Within r2SCAN+U, W3Fe3O8 (C2) is found to have a calculated density of 8.68 g/cc and a signed distance to the hull of all other phases (positive above) of 168 meV/atom.
Hg3CsCl5 (I4mm) was studied in r2SCAN+rVV10, where its magnetic moment per atom equals 0.00 μ_B/atom.
AlZn2LiTe4 (I-4) was studied in HSEsol, where its volume equals 28.3 A^3/atom.
LBO (LiB3O5) was studied in r2SCAN+rVV10, where its calculated density equals 2.51 g/cc, its signed distance to the hull of all other phases (positive above) equals -5 meV/atom and its cohesion energy equals 6.48 eV/atom. When LiB3O5 (Pna21) is measured, the density is 2.474 g/cm³ (single crystal).
Within r2SCAN+rVV10, UZrO5 (C2/c) is found to have an E_form of -3.45 eV/atom.
Y3Mg3AlSi2 (P-62m) was studied in DFT (r2SCAN), where its magnetic moment per atom equals 0.00 μ_B/atom.
TiBa2O3 (Immm) was studied in DFT (r2SCAN), where its calculated density equals 5.77 g/cc, its signed distance to the hull of all other phases (positive above) equals 32 meV/atom, its cohesion energy equals 5.73 eV/atom and its total density of states (TDOS) at EF equals 0.21 per eV per atom.
rutile FeF2 (P42/mnm) was studied in PBEsol+U+V (U and V by linear response), where its maximum atomic moment m_max within PBEsol+U+V equals 3.41 Bohr magnetons.